compound; system; method; remark; result
a-MoO3 with 4.1 OH/nm² (Mo native oxide model); bis(tert-butylimido)bis(dimethylamido)molybdenum adsorbed, 1.46 nm² supercell; r2SCAN+rVV10; "an electron probably moves on adsorption; one patch of a glass that a learned potential made; the adsorbed molecule is an ion"; "nearest-neighbor distance from the molecule's Mo to surface O 2.93 Å; maximum adsorption-induced Mo–N bond stretching in the molecule 7 %; net charge of the adsorbed molecule by Bader charge analysis 0.98 e"
bare amorphous HfO2; MoO2Cl2 adsorbed, 1.19 nm² cell; r2SCAN+rVV10; one patch of a glass that a learned potential made; "nearest-neighbor distance from the molecule's Mo to surface O 1.87 Å; nearest-neighbor distance from the molecule's O to surface Hf 2.09 Å; nearest-neighbor distance from the molecule's Cl to surface Hf 2.61 Å; maximum adsorption-induced Mo–Cl bond stretching in the molecule 15 %; net charge of the adsorbed molecule by Bader charge analysis -0.23 e"
a-WO3 surface (4.1 OH nm⁻²) representing the native oxide of tungsten; MoCl5 adsorbed, 1.46 nm² supercell; r2SCAN+rVV10; one patch of a glass that a learned potential made; "nearest-neighbor distance from the molecule's Mo to surface O 1.78 Å; nearest-neighbor distance from the molecule's Cl to surface W 2.46 Å; nearest-neighbor distance from the molecule's Cl to surface H 2.29 Å; maximum adsorption-induced Mo–Cl bond stretching in the molecule 17 %; net charge of the adsorbed molecule by Bader charge analysis -0.25 e"
amorphous SiO2 with 4.1 OH per nm²; "MoO2Cl2 adsorbed on a full inhibitor layer of dichlorodimethylsilane (bound by SiMe2Cl2 + H* → SiC2H6Cl* + HCl; 2.8 per nm²), less one molecule per cell,, 1.45 nm² cell"; r2SCAN+rVV10; "one patch of a glass that a learned potential made; the slab has a lower form"; "nearest-neighbor distance from the molecule's Mo to surface O 2.32 Å; height of the precursor's Mo relative to the undisturbed layer's topmost non-H atom -1.3 Å; net charge of the adsorbed molecule by Bader charge analysis -0.08 e"
a-Al2O3 slab with 7.2 surface OH per nm²; "tricarbonyl(cycloheptatriene)molybdenum adsorbed on a full inhibitor layer of bis(dimethylamino)dimethylsilane (bound by SiMe2(NMe2)2 + H* → SiC4H12N* + C2H7N; 1.8 per nm²), less one molecule per cell,, 1.11 nm² supercell"; r2SCAN+rVV10; "one patch of a glass that a learned potential made; the slab has a lower form"; "nearest-neighbor distance from the molecule's Mo to surface O 2.32 Å; nearest-neighbor distance from the molecule's O to surface Al 2.03 Å; height of the precursor's Mo relative to the undisturbed layer's topmost non-H atom -0.5 Å; net charge of the adsorbed molecule by Bader charge analysis -0.09 e"
Ru(0001), with a quarter layer of O in hcp hollows (2×2); MoO2Cl2 adsorbed, 1.01 nm² cell; r2SCAN+rVV10; -; "nearest-neighbor distance from the molecule's Mo to surface O 2.01 Å; nearest-neighbor distance from the molecule's Mo to surface Ru 2.77 Å; nearest-neighbor distance from the molecule's Cl to surface Ru 2.43 Å; maximum adsorption-induced Mo–O bond stretching in the molecule 14 %; net charge of the adsorbed molecule by Bader charge analysis -0.50 e"
Cu2O(100) with 5.6 bridging OH/nm² (model of native copper oxide); MoCl5 adsorbed, 1.43 nm² supercell; r2SCAN+rVV10; "an electron probably moves on adsorption; includes a rearrangement of the surface"; "nearest-neighbor distance from the molecule's Mo to surface O 2.02 Å; nearest-neighbor distance from the molecule's Cl to surface Cu 2.34 Å; nearest-neighbor distance from the molecule's Cl to surface H 2.41 Å; maximum adsorption-induced Mo–Cl bond stretching in the molecule 8 %; net charge of the adsorbed molecule by Bader charge analysis -0.99 e"